{"formula": "Nb3AlCN", "sg": "P-3m1", "xc": "PET-OMAD-S (machine-learned potential)", "formation energy [eV per atom]": -0.77}
{"formula": "rhombohedral cadmium beryllium zinc sulfide CdBeZn2S4", "sg": "R3m, No. 160", "xc": "DFT (r2SCAN)", "formation energy [eV per atom]": -0.94}
{"formula": "monoclinic ordered Ta0.5Nb0.5Co5", "sg": "C2/m, No. 12", "xc": "DFT (PBEsol)", "formation energy [eV per atom]": -0.09}
{"formula": "CaPd5Si", "sg": "P4/mmm", "xc": "optB88-vdW", "remark": "doubtful: it includes the strain energy of another functional's geometry", "formation energy [eV per atom]": -0.59}
{"formula": "rhombohedral CAsO3", "sg": "R-3m, No. 166", "xc": "r²SCAN+D3(BJ)", "formation energy [eV per atom]": -0.94}
{"formula": "orthorhombic V-W compound VW3", "sg": "Immm, No. 71", "xc": "r²SCAN+D3(BJ)", "formation energy [eV per atom]": -0.09}
{"formula": "cubic ordered Hf0.5Zr0.5Al2", "sg": "F-43m, No. 216", "xc": "PET-MAD-S 1.6 (machine-learned potential)", "formation energy [eV per atom]": -0.55}
{"formula": "In2Ga3AsP4", "sg": "R3m", "xc": "AM05", "remark": "doubtful: it includes the strain energy of another functional's geometry", "formation energy [eV per atom]": -0.27}
{"formula": "tetragonal Mg2SiGeSb4", "sg": "I-4, No. 82", "xc": "PET-OMat-S (machine-learned potential)", "formation energy [eV per atom]": -0.04}
{"formula": "TaSiGe", "sg": "P3212", "xc": "LAK", "formation energy [eV per atom]": -0.20}
{"formula": "Pb3ZnSTe3", "sg": "R3m", "xc": "PET-OMAD-S (machine-learned potential)", "formation energy [eV per atom]": -0.34}
{"formula": "trigonal GaAlAsSb", "sg": "P3m1, No. 156", "xc": "DFT (PBEsol)", "formation energy [eV per atom]": -0.22}
{"formula": "monoclinic Pb2Cd2SeTe3", "sg": "Pm, No. 6", "xc": "DFT (r2SCAN)", "formation energy [eV per atom]": -0.51}
{"formula": "monoclinic scandium indium aluminum nitride ScInAl2N4", "sg": "C2/m, No. 12", "xc": "MACE-MPA-0 (machine-learned potential)", "formation energy [eV per atom]": -0.95}
{"formula": "orthorhombic Zr2BC", "sg": "Amm2, No. 38", "xc": "DFT (PBEsol)", "formation energy [eV per atom]": -0.55}
{"formula": "trigonal tantalum tungsten molybdenum nitride Ta2W2MoN5", "sg": "P3m1, No. 156", "xc": "DFT (r2SCAN)", "formation energy [eV per atom]": -0.66}